DFT results

formula	symmetry	system	functional	remark	highest phonon wavenumber at q = 0 (without LO–TO splitting) [cm⁻¹]
platinum monoboride	#63	-	PET-OMat-S (machine-learned potential)	without LO-TO splitting	721
KHfF$_5$	#71	-	SevenNet-0 (machine-learned potential)	without LO-TO splitting	576
Sr$_2$CrNbO$_6$	#12	+2% uniaxial strain along [010]	hybrid DFT (HSE06)	not the ground state; without LO-TO splitting	848
AuAl	#221	on the lattice of PdAl	EAM (force field)	without LO-TO splitting	213
CaZrPbO$_5$	#2	+2.4% uniaxial strain along [100], other dimensions held	DFT-PBEsol	without LO-TO splitting	664
In$_3$BN$_2$As$_2$	#8	on the lattice of Ga3BN2As2	DFT-PBEsol	without LO-TO splitting	1021
Hf$_2$TiTe$_6$	#164	-2% biaxial strain in the (0001) plane	r2SCAN+D3(BJ)	without LO-TO splitting	267
BaSrPdAg	#38	+2% biaxial strain in the (001) plane	DFT-PBEsol	without LO-TO splitting	127
CuGa$_3$Sb$_2$Se$_2$	#115	on the lattice of CuGa3As2Se2	DFT-PBEsol	without LO-TO splitting	276
CdBi$_2$HfO$_6$	#146	-	DFT-PBEsol	without LO-TO splitting	639
LaWF$_6$	#225	on the lattice of ScWF6	DFT-PBEsol	without LO-TO splitting	820
AgAu	#51	-	EAM (force field)	without LO-TO splitting	156
Ti$_4$InGeN$_2$	#187	-	DFT-PBEsol	without LO-TO splitting	600
RhAlI$_6$	#5	-	r2SCAN+D3(BJ)	without LO-TO splitting	259
IrIn$_6$	#123	-2% biaxial strain in the (001) plane	DFT-PBEsol	without LO-TO splitting	166
Hf$_2$Pt$_2$GeSn	#160	-	DFT (r2SCAN)	without LO-TO splitting	190
Al2BAs3	I-4m2	-	DFT-PBEsol	without LO-TO splitting	580
PdNi$_2$In	#123	-	DFT (r2SCAN)	without LO-TO splitting	239
BaLa$_2$Pt	#160	-	MACE-MPA-0 (machine-learned potential)	without LO-TO splitting	109
Sc$_2$ZnAl	#51	-	DFT-PBEsol	without LO-TO splitting	344
CaAl$_2$C$_2$	#164	-	DFT-PBEsol	without LO-TO splitting	594
Ru$_2$CoAl$_4$	#166	-2% uniaxial strain along [11-20]	PET-OMat-S (machine-learned potential)	without LO-TO splitting	355
anti-CdI2-type dititanium oxide	#164	-2% uniaxial strain along [1-100]	GFN1-xTB (tight binding)	without LO-TO splitting	345
BaCuGe3	I4mm	on the lattice of BaAuGe3	HSE12	without LO-TO splitting	206